Compound, Space group, Method, DOS at the Fermi level [per eV per atom]
hexagonal HfTa₂, P6₃/mmc, DFT-r2SCAN, 1.66